Calculated properties

r²SCAN+rVV10 run on delafossite CuAlO2 in R-3m, Ag substituting for Cu, 1 in 16 (remark: doubtful: it includes the strain energy of another functional's geometry) finished: substitution energy = 0.61 eV
r²SCAN run on spinel ZnGa2O4 in Fd-3m, Co substituting for Zn, 1 in 4 finished: substitution energy = 1.17 eV
MACE-MPA-0 (machine-learned potential) run on Ti₆Ir₇Al₁₆ in Fm3̄m, gold-for-titanium substitution, substitution level 1/6 finished: substitution energy = -0.17 eV
PBEsol run on BaSiSe₃ in C2/m, indium-for-silicon substitution, substitution level 1/8 finished: substitution energy = 1.36 eV
r²SCAN run on Mg2Si in Fm-3m, Cl substituting for Si, 1 in 16 (remark: doubtful) finished: substitution energy = 0.11 eV
HSE06 run on Mo3Pt2Cu3 in P-4m2, Ir substituting for Pt (next to 8 Cu and 4 Mo), 1 in 8 finished: substitution energy = 0.54 eV
LDA run on chalcopyrite-type ZnSnSb₂, indium-for-tin substitution, substitution level 1/8 (remark: doubtful: it includes the strain energy of another functional's geometry) finished: substitution energy = -0.04 eV
HSE06 run on La8AsSe4S3 in R-3m, Y substituting for La (next to 3 S and 3 Se), 1 in 16 finished: substitution energy = 0.53 eV
HSE06 run on As2Se3, Br substituting for Se (3-fold site) in a sheet, 1 in 27 (remark: doubtful: it includes the strain energy of another functional's geometry) finished: substitution energy = -0.23 eV
PET-OMat-S+D3(BJ) (machine-learned potential) run on Cs₂Ca₂PAs in P4mm, sodium-for-calcium substitution, substitution level 1/8 finished: substitution energy = 1.61 eV
r²SCAN+rVV10 run on cubic SrTiO₃, silicon-for-oxygen substitution, substitution level 1/24 finished: substitution energy = 12.01 eV
r²SCAN+rVV10 run on Ba₂FeWO₆ double perovskite in Fm3̄m, gold-for-iron substitution, substitution level 1/4 (remark: doubtful: the run may have ended in a false, metastable or unconverged electronic or spin state) finished: substitution energy = 4.79 eV
PBEsol run on InAl₅As₃Sb₃ in P3m1, silicon-for-antimony substitution (site 3 of 3), substitution level 1/9 (remark: doubtful) finished: substitution energy = 0.65 eV
mBEEF run on ordered Hf₀.₅Zr₀.₅Zn in P4/mmm, niobium-for-zirconium substitution, substitution level 1/8 (remark: doubtful: it includes the strain energy of another functional's geometry) finished: substitution energy = 0.97 eV
MACE-MPA-0 (machine-learned potential) run on Zr₄NiGa in I422, manganese-for-nickel substitution, substitution level 1/4 finished: substitution energy = 0.92 eV
LDA run on CsCl-type FeSi, germanium-for-silicon substitution, substitution level 1/16 (remark: doubtful: it includes the strain energy of another functional's geometry) finished: substitution energy = 1.30 eV
HSE06 run on Mg3CdZn2S6 in R3m, Cl substituting for S (site 5 of 6), 1 in 18 (remark: doubtful: it includes the strain energy of another functional's geometry) finished: substitution energy = 1.41 eV
PBEsol run on TiHf₂NbO₈ in Pmm2, erbium-for-hafnium substitution (site 2 of 2), substitution level 1/4 finished: substitution energy = 0.04 eV
BEEF-vdW run on Ti3Rh in Cmcm, Zr substituting for Ti (site 1 of 2), 1 in 24 (remark: doubtful: it includes the strain energy of another functional's geometry) finished: substitution energy = 0.53 eV
r²SCAN+D3(BJ) run on Mo₃S₃Se₂Te in P3m1, arsenic-for-tellurium substitution, substitution level 1/4 finished: substitution energy = 0.24 eV
HSE06 run on Mn₃FeB₄ in Pm, copper-for-iron substitution, substitution level 1/4 (remark: doubtful: it includes the strain energy of another functional's geometry) finished: substitution energy = 1.62 eV
HSE06 run on GaAl3N4 in P21, In substituting for Ga, 1 in 4 (remark: doubtful: it includes the strain energy of another functional's geometry) finished: substitution energy = 1.68 eV
r²SCAN run on Ti₂Zn₅Sn in Pbam, zirconium-for-titanium substitution, substitution level 1/8 finished: substitution energy = -0.32 eV
BEEF-vdW run on Zr₃IrGa₅ in P31m, tin-for-gallium substitution (12-fold site), substitution level 1/15 (remark: doubtful: it includes the strain energy of another functional's geometry) finished: substitution energy = 0.94 eV
LDA run on La3Ga3Al8 in Immm, Sn substituting for Ga (10-fold site), 1 in 9 (remark: doubtful: it includes the strain energy of another functional's geometry) finished: substitution energy = 0.46 eV
r²SCAN run on Ru₂Al₃ in I4/mmm, arsenic-for-aluminum substitution (next to 9 Al and 5 Ru), substitution level 1/27 finished: substitution energy = 0.60 eV
r²SCAN+SOC run on Ag₂HgGeSTe₃ in Cm, phosphorus-for-sulfur substitution, substitution level 1/4 (remark: doubtful: it includes the strain energy of another functional's geometry) finished: substitution energy = 1.07 eV
HSE06 run on Sc₂TiGa₉ in P4/mmm, silicon-for-gallium substitution (site 4 of 4), substitution level 1/18 finished: substitution energy = 0.62 eV
MACE-MPA-0+D3(BJ) (machine-learned potential) run on LiCa₃SbO₆ in R3̄c, sodium-for-calcium substitution, substitution level 1/12 finished: substitution energy = 3.23 eV
r²SCAN run on CrCo₂Ga Heusler alloy, molybdenum-for-chromium substitution, substitution level 1/8 finished: substitution energy = -0.41 eV
HSE06 run on keatite (SiO₂), boron-for-silicon substitution (site 1 of 2), substitution level 1/12 (remark: doubtful: it includes the strain energy of another functional's geometry) finished: substitution energy = 4.83 eV
PET-OMat-S+D3(BJ) (machine-learned potential) run on HfCl₂Br₂ in P2/c, bismuth-for-hafnium substitution, substitution level 1/6 finished: substitution energy = 4.67 eV